{"formula": "Hf8Al", "sg": "I4/mmm, no. 139", "case": "(001) facet, 6.4 Å thick layer", "xc": "DFT-r2SCAN", "mean distance to the nearest neighbour [Å]": 2.963, "distance between the film's outermost nuclei [Å]": 4.079, "shortest distance between two atoms [Å]": 2.921}
{"formula": "Cd3HgZn2Te6", "sg": "P1, no. 1", "case": "neutral tellurium-site vacancy (site 6 of 6), supercell size: 36 atoms", "xc": "DFT-HSE06", "mean outward shift of the defect site's first shell of neighbours [Å]": -0.121, "largest shift of a host atom [Å]": 1.820}
{"formula": "In3GaAl4N8", "sg": "R-3m", "case": "P substituting for N (next to 6 Al), 12.5% P", "xc": "DFT-r2SCAN", "lattice constant a [Å]": 3.104, "lattice constant c [Å]": 63.03, "mean distance from the doped site to its 6 nearest neighbours [Å]": 2.453, "change in volume per atom [%]": 9.370}
{"formula": "KNaSmNbO5", "sg": "P4/nmm, no. 129", "case": "neutral potassium-site vacancy, supercell size: 36 atoms", "xc": "SCAN+rVV10", "net spin moment of the cell [μB]": 19, "largest spin moment on one atom [μB]": 4.841}
{"formula": "monoclinic WP2", "case": "rhodium substituting for tungsten, 1 out of 12", "xc": "DFT-r2SCAN", "lattice constant a [Å]": 8.473, "lattice constant b [Å]": 3.215, "lattice constant c [Å]": 7.450, "mean distance from the doped site to its 11 nearest neighbours [Å]": 2.749, "change in volume per atom [%]": 0.352}
{"formula": "BaSrPt", "sg": "F-43m, no. 216", "case": "gold substituting for platinum, 1 out of 8", "xc": "DFT-r2SCAN", "lattice constant a [Å]": 7.561, "mean distance from the doped site to its 8 nearest neighbours [Å]": 3.337, "change in volume per atom [%]": 1.246}
{"formula": "LuAlSi", "sg": "Cmcm, no. 63", "case": "(100) facet, 7.9 Å thick layer", "xc": "HISS+SOC", "remark": "doubtful", "density of states within about 0.2 eV of the Fermi level [states/eV per atom]": 0.374}
{"formula": "HgGeF6", "sg": "R-3", "case": "Zn substituting for Hg, 1 in 4", "xc": "HISS", "calculated widest gap near the Fermi level [eV]": 6.189, "calculated gap between filled and empty levels [eV]": 6.189}